First-principles data

r2SCAN gives SiZr3 [P42/n] a ratio of the second-largest to the largest principal plasma energy of 0.80, a solar absorptivity of a planar surface of 42 %, a daylight transmittance at a film thickness of 10 nm of 25 %, a LSPR quality factor −ε′/ε″ (λ = 633 nm) of 0.089, a 633 nm reflectivity of 56 % and a reflectance difference between polarizations at 633 nm of 0 points.
r2SCAN gives Pt3Bi4Te2 [P31m] a ratio of the second-largest to the largest principal plasma energy of 1, a solar absorptivity of a planar surface of 34 %, a daylight transmittance at a film thickness of 10 nm of 22 %, a LSPR quality factor −ε′/ε″ (λ = 633 nm) of 0.19, a 633 nm reflectivity of 56 % and a reflectance difference between polarizations at 633 nm of 4 points.